Computed values

According to r2SCAN on HSE06 geometries, the O_{N}-Al_{Si} complex in sinoite (disilicon dinitride oxide) (charge -1, spin 1/2, about C1 symmetry, nucleus: Si with 1 O at 1.62 Å and 2 N at 1.74 to 1.75 Å, with the most spin) (remark: this charge is never the stable one) has a ∫(ρ↑ − ρ↓) dV over the atom's Voronoi cell of 0.618 electrons.
At the HISS level, F on O's site in amorphous In-Zn oxide (In:Zn = 1:5) (at an O site originally bonded to Zn at 1.94 Å, Zn at 1.94 Å, Zn at 2.03 Å, Zn at 2.14 Å) (remark: a learned potential made the glass; not checked against measurements; one site in one model) shows a Fermi level, counted upwards from the conduction band minimum, at which the ion takes two electrons and parts into a neutral O vacancy and a distant ion (charge +1) of 0.46 eV.
According to ωB97M-V/C-PCM//B3LYP-D4, Ge–O bond cleavage in Ge(OH)F₂-OSiH₃ (a cluster model of SiGe oxide) by aqueous HF₂⁻ (3 extra explicit H2O, [etchant] = 1 M, associative pathway) (remark: this method missed its lab check; in ωB97M-V/SMD it lies below a neighboring minimum, so is no barrier from that side) has a ΔG_TS1 referenced to the separate reactants (Ge–F bond making and H transfer, T = 25 °C) of 14.5 kJ mol⁻¹ and a Gibbs free energy of TS3 (H transfer) relative to the separated reactants at 25 °C of -48.8 kJ mol⁻¹.
At the harmonic transition-state theory on r2SCAN+rVV10//rev-vdW-DF2 level, the reaction Si3H8* → SiH3SiH2SiH2* + H* on Si-terminated PtSi(011) (axes b < a < c) precovered with 3.8 CH3 per nm² (periodic surface cell of 1.58 square nanometres) (remark: the same calculation in rev-vdW-DF2 missed its lab check on clean surfaces' barriers) shows a log10 k_f(200 °C) in s⁻¹ of 8.8, a log10 k_f(300 °C) in s⁻¹ of 9.3, a log10 k_f(400 °C) in s⁻¹ of 9.6 and a log10 of the reverse reaction rate per site in s⁻¹ at unit coverages and 300 °C of -3.8.
At the optB88-vdW//rev-vdW-DF2 level, the reaction RuF5* + B* → RuF4* + BF* on Ru(0001) precovered with 23.6 B per nm² (1.02 nm² cell) (remark: the same calculation in rev-vdW-DF2 missed its lab check on clean surfaces' barriers; the surface itself rearranges; the layer rearranges into a higher form than its reference, and a lower one may exist; an adsorbed state may be short-lived; it may split as it lands; the layer has a lower arrangement that the search missed; the search may have missed a lower arrangement of the layer; only an estimate, as no saddle converged) shows an activation barrier with respect to the separately adsorbed reactants of 0.11 eV.
At the GGA-PBEsol level, the band of the up-and-down vibration of H bonded to three Mo (mixed with the in-plane vibration of H bonded to three Mo; one mode per cell) at the reacting site after the step aniline → NHPh* + H* (aniline dissociates at a bond to H) on bare (110)-oriented Mo (slab model with a cell area of 1.1 nm²) (remark: not checked against measurements; the product may have lower forms) shows a surface-normal component of the infrared intensity per cell of 0.3 km/mol.
At the r2SCAN+rVV10 level, a loss peak (mostly the O-H stretch of OH bonded to Si) in the infrared difference spectrum (after less before, reacting groups only, field normal to the surface, 20 cm-1 line width) of the step O-SiMe3* + ZnEt2 → O-ZnEt* + SiMe3Et (earlier: SiMe3(NMe2) binds at O-H and loses NMe2 as HNMe2) on α-cristobalite SiO2(101) with 4.9 single silanols per nm² (1.6 nm² cell) (remark: not checked against measurements; the product may have lower forms) shows a loss of infrared intensity per cell, expressed as that of a single line of equal height of 31 km/mol.
According to DD-PBE0 on HSE06 geometries, the Si_{Hf}-Ga_{Hf} complex in ordered Hf₀.₅Zr₀.₅O₂ (No. 7) (polar orthorhombic phase, Hf and Zr in alternate (001) planes, charge 0, spin 1/2, about C1 symmetry, nucleus: Zr with 7 O at 2.01 to 2.39 Å, 2.39 Å from the atom with the most spin) (remark: a lower, rearranged state exists) has a quadrupolar coupling constant of ⁹¹Zr of -56.4 MHz and a ∫(ρ↑ − ρ↓) dV over the atom's Voronoi cell of -0.004 electrons.
At the LAK ΔSCF on r2SCAN geometries level, an O atom (of a hydroxyl; neighbours Ga at 1.84 Å (which has 4 O), Zn at 2.02 Å (5 O); H at 0.983 Å; 0.98 Å from the defect) at interstitial H (charge +1; as a hydroxyl; nearest metals Ga at 2.4 Å, Zn at 2.5 Å, In at 2.9 Å, Zn at 3.0 Å and Ga at 3.3 Å) in amorphous InGaZnO4 (cooled at 3 K/ps) (remark: a learned potential made the glass; without the cell's charged background, about 0.2 eV higher per unit of positive charge) shows a ΔBE(O 1s) relative to the O mean in the defect-free film of 1.92 eV.
According to LC-ωPBE-D3(BJ)/SMD//B3LYP-D4, the aqueous cleavage of the Si-N bond of Si(NHSiH3)F2-NHSiH3 (a cluster model of silicon nitride) by water (helped by NH3) (3 further explicit waters, etchant at 1 mol/L, an alternative to the lowest path found, associative path) (remark: this method missed its lab check; ωB97M-V's Si-N barriers are far below those from measured etch rates) has an activation free energy at 25 °C (largest rise from the reactants or any earlier minimum) of 41.8 kJ mol⁻¹.
At the optB86b-vdW on r2SCAN geometries level, Zr dissolved in dimolybdenum carbide (No. 60) (chemical-potential range limited by precipitation of the pure elements or by vacancies forming spontaneously, without other compounds as competing phases) (remark: the same calculation in r2SCAN missed its lab check) shows a Q (V_Mo mechanism, equilibrium, Mo-rich, from the most stable site) of 5.31 eV and an activation energy for Mo-vacancy-mediated diffusion at equilibrium under C-rich conditions, referenced to the most stable site of 5.03 eV.
According to r²SCAN, the B_{Ga}-As_{N} complex in wurtzite gallium nitride (charge +4, C1 symmetry, further mode above the host's phonon bands: the only one, largest on an N with 4 Ga as neighbours) (remark: further local modes may be missing) has an ω_harm of 759 cm^-1.
According to B3LYP-D4/C-PCM, the intermediate in the aqueous oxidation of the Si-H bond of Si(OH)3-H by ClO⁻ (3 further explicit waters, etchant at 1 mol/L, multistep oxidation; at this point: adduct) has a Si(central)–H(leaving) bond length of 1.489 Å.
According to ωB97X-D3(BJ), the encounter complex for gas-phase conversion of RhHCl₂ and SiH₄ into RhH₂Cl and SiH₃Cl by ligand exchange (multiplicity = 3) has a Rh–Cl distance (bond broken in the reaction) of 2.24 Å, a Mayer bond order of the reaction's scissile Rh–Cl bond of 0.99, a Si–H distance (bond broken in the reaction) of 1.54 Å, a Mayer bond order of the reaction's scissile Si–H bond of 0.74, a d(Rh–H) for the bond formed by the reaction of 1.97 Å and a Rh-H Mayer bond order (bond formed by the reaction) of 0.22.
At the r2SCAN + T-matrix and Boltzmann transport level, Ag on Zn's site in wurtzite ZnO (P63mc) (charge -1, no free-carrier scattering, 1e20 defects/cm³) (remark: this method missed its lab check on dopants that give free carriers; the defect's scattering is probably a little low; rough, as an atom is too loosely held to be harmonic) shows an average phonon-defect relaxation rate 1/τ at 1.5 THz, force-constant change only of 200 ns⁻¹, an average phonon-defect relaxation rate 1/τ at 2 THz, force-constant change only of 39 ns⁻¹, an average phonon-defect relaxation rate 1/τ at 3 THz, force-constant change only of 64 ns⁻¹ and an average phonon-defect relaxation rate 1/τ at 4 THz, force-constant change only of 60 ns⁻¹.
According to BEEF-vdW on rev-vdW-DF2 geometries, an ordered monolayer of the thiol C12H26S (R-SH → RS* + ½ H2, R = dodecyl) on Nb(110) (clean surface) (4.34 × 10¹⁴ molecules/cm², 1 per cell) (remark: not checked against measurements) has an average reaction energy per adsorbate (uncoated surface and gas as reference, negative = favourable) of -3.26 eV and a Φ_bare of 4.68 eV.